First-principles data

PBEsol0 run on Tl2SnCl6 (Fm-3m, no. 225) finished: calculated smallest direct gap = 4.406 eV